| compound | space group | functional | result |
|---|---|---|---|
| 3R-NbSe2 | R3m | r2SCAN+rVV10 | barrier to sliding 1.61 meV/Å²; barrier to sliding, at the harder gap if there are two 1.61 meV/Å² |
| BrSbSi3 | P3m1 | r2SCAN+rVV10 | barrier to sliding 0.94 meV/Å²; barrier to sliding, at the harder gap if there are two 0.94 meV/Å² |
| As2Ge5Te8 | P-3m1 | r2SCAN+D4 | barrier to sliding 2.29 meV/Å²; barrier to sliding, at the harder gap if there are two 2.29 meV/Å² |
| Ga6Te8Th | P-3m1 | r2SCAN+D4 | barrier to sliding 1.62 meV/Å²; barrier to sliding, at the harder gap if there are two 1.62 meV/Å² |
| CNb2Se2 | P3m1 | r2SCAN+rVV10 | barrier to sliding 2.17 meV/Å²; barrier to sliding, at the harder gap if there are two 2.17 meV/Å² |
| C14KMo4S8 | P3 | r2SCAN+rVV10 | barrier to sliding 0.05 meV/Å²; barrier to sliding, at the harder gap if there are two 0.05 meV/Å² |
| F12SrV2 | C2/c | r2SCAN+U+rVV10 | barrier to sliding 1.88 meV/Å²; barrier to sliding, at the harder gap if there are two 1.88 meV/Å² |
| Sb2Se2Te | P-3c1 | r2SCAN+D4 | barrier to sliding 2.10 meV/Å²; barrier to sliding, at the harder gap if there are two 2.10 meV/Å² |
| BO | R-3m | rev-vdW-DF2 | barrier to sliding 2.97 meV/Å²; barrier to sliding, at the harder gap if there are two 2.97 meV/Å² |
| HfTe2 | P63mc | r2SCAN+D4 | barrier to sliding 1.05 meV/Å²; barrier to sliding, at the harder gap if there are two 1.05 meV/Å² |
| CoLa2Si | R3m | r2SCAN+rVV10 | barrier to sliding 2.31 meV/Å²; barrier to sliding, at the harder gap if there are two 2.31 meV/Å² |
| AgGaP2S6 | Pbca | r2SCAN+rVV10 | barrier to sliding 9.93 meV/Å² |